At the r²SCAN+rVV10 level, ZnTe(110) covered by Ba₂CaWO₆(112) shows a work per unit area to separate the interface into two free surfaces of 0.77 J m⁻², a minimum distance across the interface d_min of 1.90 Å and an interface dipole barrier of -0.95 eV.
At the r²SCAN+rVV10 level, FeS₂(100) covered by Zr₅Al₃C(10-10) shows a minimum distance across the interface d_min of 2.24 Å and an interface dipole barrier of 0.09 eV.
At the r²SCAN+rVV10 level, Pnma CaZrO3(001) on R-3m Ba3V2O8(01-12) shows a work per unit area to separate the interface into two free surfaces of 1.16 J m⁻², a minimum distance across the interface d_min of 2.40 Å and an interface dipole barrier of 0.85 eV.
At the a dielectric-dependent hybrid + spin-orbit coupling level, PbSnO₃/BiLuO₃ (substrate: BiLuO₃(001)) (remark: this method failed a lab check: barrier for electrons) shows a band offset CBM(BiLuO₃) − CBM(PbSnO₃) of 0.986 eV.
At the r²SCAN+rVV10 with HSE06 band edges level, TiP₂S₆(100) deposited on BeAl₂O₄(101) shows a band offset VBM(TiP₂S₆) − VBM(BeAl₂O₄) of 2.06 eV and a band offset CBM(TiP₂S₆) − CBM(BeAl₂O₄) of -4.02 eV.
At the r2SCAN meta-GGA level, Sn_Si at the C54-TiSi₂(311)/Si(111) interface (1.3×10¹⁴ per cm²) (remark: the contact is strongly strained; an idealized interface; this method failed its lab check) shows an energy on the substitutional site in the interior of Si relative to the main interface site of 0.50 eV, a relative energy ΔE (Si site, Si atomic layer 6, main interface site = 0) of 0.47 eV, an E_rel (substitutional, Si atomic layer 3, main interface site = 0) of 0.30 eV, an E_rel (substitutional, Si atomic layer 2, main interface site = 0) of 0.04 eV, a relative energy E_rel on a lattice site in the 1st atomic plane of Si (main interface site taken as zero) of 0.00 eV and a substitutional impurity energy on the Si site in bulk C54-TiSi₂, relative to the main interface site of 0.83 eV.
According to r²SCAN+rVV10, Pd(111) on MgAl2O4(001) (spinel structure) has an equilibrium interface separation d_eq of 2.41 Å.
At the r²SCAN+rVV10 level, Cu₃Al(021) covered by ThGe(100) shows a work per unit area to separate the interface into two free surfaces of 2.42 J m⁻², a minimum distance across the interface d_min of 2.38 Å and a ΔΦ (ThGe relative to Cu₃Al) of -0.97 eV.
At the r²SCAN with HSE06 band edges level, ScNi₂Ga in contact with N-terminated diamond(111) (remark: this method failed its lab check) shows an n-type Schottky barrier of 0.51 eV and a p-type Schottky barrier of 4.79 eV.
At the r²SCAN+rVV10 level, I4/mmm ZrAl3(001) on I4/mcm Co2B(101) shows a work per unit area to separate the interface into two free surfaces of 4.03 J m⁻², a minimum distance across the interface d_min of 2.30 Å and a ΔΦ (ZrAl₃ relative to Co₂B) of -0.28 eV.
At the r²SCAN+rVV10 level, Ag(111) on NbB(010) (CrB structure) shows a reversible work per unit area to separate the interface into two free surfaces of 2.75 J m⁻², a W_ad (capped at 2γ_metal) of 2.48 J m⁻², a contact angle (CA) of 0 ° and an equilibrium interface separation d_eq of 2.44 Å.
At the r²SCAN+rVV10 level, hexagonal CdS(0001)A covered by Na₂Se(111) shows a work per unit area to separate the interface into two free surfaces of 0.71 J m⁻², a minimum distance across the interface d_min of 2.77 Å and an interface dipole barrier of -1.95 eV.